Compound; Symmetry; System; Theory; Remark; Result
aqueous cleavage of the Si-O bond of Si(OH)2-O in the ring Si(OH)2O(SiH2O)2 (a cluster model of strained SiO2) by water (helped by H3PO4); -; 3 further explicit waters, etchant at 1 mol/L, associative path; ωB97M-V/SMD//B3LYP-D4; this method missed its lab check; ΔE_elec of the product complex vs. separated reactants -52.1 kJ mol⁻¹
4H-SiC(0001), with one OH on each top Si atom; -; ordered monolayer of the aminosilane C22H49NSi (O-H* + R-SiMe2(NMe2) → O-SiMe2R* + HNMe2, R = octadecyl); rev-vdW-DF2; "this kind of calculation missed its lab check; on the hexagonally stacked one of this polytype's two terraces"; packing density with the lowest energy per molecule among 2.04, 2.44 and 3.05 2.04 molecules/nm²
tetragonal polymorph of Hf0.5Zr0.5O2 (P42/nmc) with 3.12% of its cation sites taken by Sc and 3.12% by Ta; -; stress-free, one quasi-random Hf15Zr15ScTaO64 cell; r2SCAN+rVV10; not checked against measurements; "shortest lattice parameter of the pseudocubic cell 5.059 Å; intermediate-length cell edge in the pseudocubic setting 5.060 Å; longest pseudocubic axis 5.188 Å"
alpha-quartz SiO2; P3221; Hf on Si's site next to a vacancy of O, charge +1, spin 1/2, about C1 symmetry, nucleus: O with 2 Si at 1.58 to 1.64 Å, 1.58 Å from the atom with the most spin; HSE06; this charge is never the stable one; "principal component of A(¹⁷O) with the smallest absolute value -22.7 MHz; oxygen-17 hyperfine interaction tensor eigenvalue with the middle absolute value -23.2 MHz; largest-magnitude principal value of the ¹⁷O hyperfine tensor -58.7 MHz; A_iso^core(¹⁷O) 9.11 MHz"
Cd-doped wurtzite ZnO with Cd on 33.3% of cation sites; -; stress-free, one quasi-random Zn32Cd16O48 cell, uniform polarization reversal through the layered hexagonal structure; r2SCAN+rVV10; -; "transition-state cell volume normalized per cation site 24.94 Å3; (c/a)_TS 1.292; calculated band gap (at the transition state) 0.78 eV"
bare W(110); -; "reaction MoCl5 → MoCl4* + Cl* at a full inhibitor layer of butylphosphonic acid (bound by BuPO3H2 → PC4H10O3* + ½ H2; 5.4 per nm²), 1.48 nm² cell, gas at 10 Pa"; transition-state theory on rev-vdW-DF2//r2SCAN+rVV10; "not checked against measurements; a product has no bond to the surface, and might desorb; an unconfirmed saddle; each molecule is taken to wait as the bound ion; other bonds change too; with estimated vibrations"; log10 kr (reverse reaction, kr in s⁻¹) at 400 °C 7.6
1T-HfS2; -; arsenic on the hafnium site (AsHf), in the growth that favours it most, with chemical potentials relative to the elements of -0.2 eV for As and -5.1 eV for Hf; r2SCAN+rVV10 with HSE06 band edges; not checked against measurements; "formation energy E_f of the defect with charge -1 for a Fermi level at the top of the valence band 1.42 eV; ΔHf (EF = E_VBM + Eg/2) 0.49 eV"
the gas-phase reaction SiBr3CH3 → SiBr2CH3 + Br; -; -; a collision-limit estimate on r2SCAN-D4//PBE0-D3(BJ) with Lindemann falloff; not checked against measurements; upper bound on the rate constant as log10(k/s⁻¹), 300 °C, 100 Pa N2 -16.4
HF-assisted hydrolysis of the Si–O bond in the SiO2 cluster model SiF3-OSiH3 in aqueous solution; -; 3 further explicit waters, etchant at 1 mol/L, associative path; ωB97M-V/C-PCM//B3LYP-D4; this method missed its lab check; "free energy of activation ΔG_act (25 °C, max. rise from reactants or any prior minimum, even off-path) 54.0 kJ mol⁻¹; log10 of the reaction rate per bond in 1/s from the Eyring equation at 25 °C with 1 M etchant 3.3"
In-Ga-O in the amorphous phase (In:Ga at. ratio 1:2); -; "O atom (bonded to 2 In and 1 Ga; 3.96 Å from the defect) at an O vacancy (charge +2; the missing O was bonded to 2 In and 1 Ga; nearest metals Ga at 2.1 Å, In at 2.4 Å, In at 2.7 Å, Ga at 3.0 Å and Ga at 3.4 Å)"; r2SCAN; "such values missed their lab check; a learned potential made the glass"; "¹⁷O quadrupole coupling constant (C_Q) 3.71 MHz; quadrupolar asymmetry 0.54"
Si; -; defect pair of nitrogen on a lattice site and interstitial oxygen (N_Si–O_i), charge 0, spin 1/2, about C1 symmetry; r2SCAN on HSE06 geometries; -; "total spin population on the N atoms 0.06 electrons; total spin population on the O atoms 0.01 electrons; total spin population on the Si atoms 0.94 electrons"
amorphous indium gallium zinc oxide with an atomic ratio of In:Ga:Zn = 1:3:2; -; "O atom (bonded to 3 Ga; 3.70 Å from the defect) at interstitial H (charge -1; as a hydroxyl; nearest metals Ga at 2.5 Å, Zn at 2.5 Å, Ga at 2.6 Å, In at 3.0 Å and Zn at 3.4 Å)"; HSE06 on r2SCAN geometries; "such values missed their lab check; a learned potential made the glass; metals trap two of the electrons, and in HSE06 such forms are almost never as stable as charge +1"; ¹⁷O quadrupole coupling constant (C_Q) 6.41 MHz
bilayer of α-In2Se3-type In2S3 (fourfold side up) on α-In2Se3-type In2S3 (fourfold side down) sliding from AbBcA BaCcB to AbBcA CbAaC stacking; -; sites lettered from the bottom, anions in capitals; rev-vdW-DF2; "not checked against measurements; a layer's own planes slip at some shifts, so it may keep its form only by symmetry; sensitive to the choice of valence shells"; "shear-type domain boundary energy (Frenkel-Kontorova) 0.754 eV/nm; line energy of a tensile domain wall in the Frenkel-Kontorova model 1.331 eV/nm; tensile domain wall width (Frenkel-Kontorova model) 6.01 nm"
aqueous conversion of [Sr(H3SiO4)(H2O)6]⁺ (distorted dodecahedral, singlet, ligand bound by 1 O and 1 OH, protonated at O ×2 and coordinated O) to [Sr(H3SiO4)(H2O)6]⁺ (pentagonal bipyramidal, singlet, ligand bound by 1 O, protonated at O ×3); -; ligand, in any protonation state: silicate; r2SCAN-D4/SMD//B3LYP-D4 with no outer waters; not checked against measurements; standard Gibbs energy change (ΔG°, 25 °C) 7.1 kJ mol⁻¹
AlN; -; carbon on the nitrogen site (CN), charge +2, spin 1/2, about Cs symmetry, nucleus: Al with 3 N at 1.84 to 1.89 Å and 1 C at 2.30 Å, 2.3 Å from the atom with the most spin, mean of 2 alike; r2SCAN on HSE06 geometries; "this charge is never the stable one; the ground state is unsure"; "²⁷Al CQ 15.9 MHz; Voronoi spin population of the atom 0.049 electrons"
InGaZnO4 (R3m) containing 3.1×10²¹ cm⁻³ of Si_Ga defects (25% of Ga sites); -; crystal with Ga and Zn in separate layers, periodic array of neutral dopants, at the undoped r2SCAN lattice, no spin-orbit coupling; HSE06 on r2SCAN geometries; this method missed its lab check; "c-axis optical effective mass of the undoped host at the same electron density in the rigid-band approximation 1.05 m_e; conductivity effective mass perpendicular to c (pristine host, rigid-band model, same electron density) 0.532 m_e"
formation of the O⁺/CF3O⁻ ion pair in electron collisions with free CF3OO molecules; -; parent molecule: trifluoromethylperoxyl radical; ωB97M-V//ωB97X-D3(BJ); "not checked against measurements; unsure, as CCSD(T) disagrees"; thermochemical threshold Eth(0 K) 11.99 eV
wurtzite CoO(0001) with 5.7 bridging OH per nm² (a model of native cobalt oxide); -; reaction pyridine → C5H4N* + H* (by C-H scission), 1.40 nm² cell; r2SCAN+rVV10; "this method missed its lab check on barriers; a lower path may exist; includes a rearrangement of the surface; other bonds change too"; activation energy from the adsorbed state 1.05 eV
the gas-phase reaction Si(NHtBu)4 → Si(NH2)(NHtBu)3 + Me2C=CH2; -; -; transition-state theory on ωB97M(2)//PBE0-D3(BJ); not checked against measurements; "base-10 logarithm of the high-pressure limiting rate constant (in s⁻¹) at 200 °C -18.1; base-10 logarithm of the high-pressure limiting rate constant (in s⁻¹) at 300 °C -12.6; base-10 logarithm of the high-pressure limiting rate constant (in s⁻¹) at 400 °C -8.8"
amorphous indium zinc oxide (1:1 In:Zn) with one O replaced by N; -; charge -1, as a nitride ion, with N bonded to Zn at 1.87 Å, Zn at 1.90 Å, Zn at 2.06 Å, In at 2.12 Å; r2SCAN; a learned potential made the glass; "harmonic wavenumber of the highest localised defect vibration (host immobilised) 651 cm-1; Bader charge of that N -1.47 e"
aqueous cleavage of the Si-B bond of SiH2(OH)-BH3⁻ (a cluster model of boron-doped silicon) by HF2⁻; -; 3 further explicit waters, etchant at 1 mol/L, direct path with no adduct; DLPNO-CCSD(T)/CBS//B3LYP-D4 plus ωB97M-V/SMD solvation; "this method missed its lab check; continuum solvation is poor at so high a charge"; "Δ‡G at 25 °C (greatest increase from the reactants or any preceding local minimum) 122.1 kJ mol⁻¹; log10 of the reaction rate per bond in 1/s from the Eyring equation at 25 °C with 1 M etchant -8.6"
β-Si3N4(0001) surface with OH and NH densities of 6.0 and 6.0 nm⁻², respectively; -; "reaction C3H9Si* + H2O → C3H10OSi + H* at a full inhibitor layer of (dimethylamino)trimethylsilane (bound by SiMe3(NMe2) + H* → SiC3H9* + C2H7N; 2.0 per nm²), 1.50 nm² cell, gas at 10 Pa"; transition-state theory on ωB97M-V//r2SCAN+rVV10; "r2SCAN+rVV10 missed its lab check on layers' densities and losses; the slab has a lower form"; "base-10 logarithm of the per-site net rate in s⁻¹ at 150 °C, assuming no competing reactions -14.0; base-10 logarithm of the per-site net rate in s⁻¹ at 250 °C, assuming no competing reactions -11.3; base-10 logarithm of the per-site net rate in s⁻¹ at 350 °C, assuming no competing reactions -9.4; base-10 logarithm of the per-site net rate in s⁻¹ at 450 °C, assuming no competing reactions -8.0"
gas-phase DEA pathway from Rh(NH2)(OAc)2 to the fragment anion NH2⁻ and its neutral counterpart Rh(OAc)2; -; -; B2GP-PLYP-D3(BJ)//ωB97X-D3(BJ); not checked against measurements; thermochemical threshold Eth(0 K) 1.34 eV
non-crystalline Ta2O5 with 4.7 surface OH groups per square nanometer; -; "reaction [C6H6N]* + Ru(tmm)(CO)3 → [C6H6N]Ru(tmm)(CO)2* + CO (Ru(tmm)(CO)3 = tricarbonyl(trimethylenemethane)ruthenium) at a full inhibitor layer of aniline (bound by aniline + OH* → C6H6N* + H2O; 3.9 per nm²), less one molecule per cell,, 1.27 nm² cell, gas at 10 Pa"; transition-state theory on optB88-vdW//r2SCAN+rVV10; "not checked against measurements; from a constrained structure, not a true saddle; one patch of a glass that a learned potential made; the slab has a lower form; with estimated vibrations"; "base-10 logarithm of the per-site net rate in s⁻¹ at 150 °C, assuming no competing reactions -20.6; base-10 logarithm of the per-site net rate in s⁻¹ at 250 °C, assuming no competing reactions -17.0; base-10 logarithm of the per-site net rate in s⁻¹ at 350 °C, assuming no competing reactions -14.4"